Simulation summary

With OFR2, we obtain for Sc$_{6}$Sb$_{2}$PS$_{3}$ in C2/m, #12 (on the lattice of Sc6As2PS3) a density of states within about 0.4 eV of the Fermi level of 0.387 states/eV per atom.
Calculations on ScAl4P3Se3 in Pmm2 with DFT (r2SCAN) yield a mean electron effective mass of 0.62 electron masses.
With r2SCAN+D3(BJ)-ATM, we obtain for Ca$_{4}$Zn$_{2}$SbAsBi$_{2}$ in Cm, #8 a mean electron effective mass of 0.32 electron masses.
With MACE-MPA-0 (machine-learned potential), we obtain for Pd$_{2}$CaPSb in I4mm, #107 a bulk modulus of 78 GPa.
Calculations on LiLaO$_{2}$ in R$\bar{3}$m, #166 with DFT (r2SCAN) yield a theoretical smallest direct gap of 3.894 eV.
Calculations on Ti2AlN in P63/mmc (+2% uniaxial strain along [1-100], other dimensions held) with MACE-MPA-0 (machine-learned potential) yield an energy relative to the unstrained cell of 4.722 meV/atom and a uniaxial stress, positive in tension of 5.605 GPa.
Calculations on Ir$_{3}$Rb$_{2}$CsS$_{6}$ in Cm, #8 (+2% biaxial strain in the (001) plane) with hybrid DFT (HSE06) yield a theoretical band gap of 2.30 eV.
With vdW-DF3-opt2, we obtain for Cu$_{2}$TiZrSi$_{4}$ in P4mm, #99 a formation energy of -0.50 eV per atom.
Calculations on Sn$_{2}$HfGeO$_{8}$ in Imm2, #44 with PET-OMat-S+D3(BJ) (machine-learned potential) (remark: without LO-TO splitting) yield a highest zone-center phonon frequency of 777 cm⁻¹.
Calculations on VNi in P4/mmm with hybrid DFT (HSE06) (remark: without LO-TO splitting) yield a highest zone-center phonon frequency of 292 cm⁻¹.
Calculations on Sn$_{2}$SiGeO$_{8}$ in I$\bar{4}$m2, #119 with DFT-PBEsol yield an elastic constant C13 of 138.5 GPa, an elastic constant C33 of 422.9 GPa, an elastic constant C44 of 71.51 GPa, a Poisson's ratio (Hill average) of 0.321, a longitudinal speed of sound in a polycrystal of 7.235 km/s and a transverse speed of sound in a polycrystal of 3.718 km/s.
Calculations on Mo$_{2}$WNbSi$_{8}$ in Pmmm, #47 with DFT-PBEsol yield a bulk modulus of 212 GPa.